## BAlAsSb (Cm, no. 8)
rVV10 results
remark: doubtful: it includes the strain energy of another functional's geometry
formation energy: 0.21 eV per atom

## MgZnO2 (R-3m)
DFT-PBEsol results
formation energy: -2.08 eV per atom

## NaLi3Nb4O12 (C2)
SCAN results
remark: doubtful: it includes the strain energy of another functional's geometry
formation energy: -2.68 eV per atom

## Bi3SbSe4Te2, sheet
DFT-PBE results
formation energy: -0.27 eV per atom

## Sn₂Ge₂S₄TeSe₃, free-standing 2D crystal
DFT-PBEsol results
remark: doubtful: it includes the strain energy of another functional's geometry
formation energy: -0.23 eV per atom

## GaSc₃Zn₂O₈ (R3̄m, no. 166)
DFT-PBEsol results
remark: doubtful: it includes the strain energy of another functional's geometry
formation energy: -2.69 eV per atom

## GaInBAs₃ (P3m1, no. 156)
DFT-r2SCAN results
remark: doubtful: it includes the strain energy of another functional's geometry
formation energy: -0.03 eV per atom

## AlIn5P2As3Sb (Cm)
PET-MAD-S 1.6 (machine-learned potential) results
formation energy: -0.36 eV per atom